DFT results

SnGeCSi<sub>5</sub> [P222, no. 16]
functional: PBEsol
remark: doubtful: the cell and its end members may not have kept one structure
energy of mixing from SnGe2Si5 and SnC2Si5 in the P-42m structure: 81.68 meV/atom